With r²SCAN, we obtain for an O atom (bonded to 1 In, 1 Ga and 1 Zn; 3.27 Å from the defect) at an O vacancy (charge 0; the missing O was bonded to 1 In, 1 Ga and 1 Zn; nearest metals Ga at 1.5 Å, Zn at 1.7 Å, In at 2.3 Å, Zn at 3.0 Å and Zn at 3.2 Å) in amorphous InGaZnO4 with a low mass density of 5.24 g cm⁻³ (remark: such values missed their lab check; a learned potential made the glass; the structure isn't a minimum in HSE06) a ¹⁷O QCC (C_Q) of 5.01 MHz and an asymmetry parameter of the nuclear quadrupole interaction of 0.36.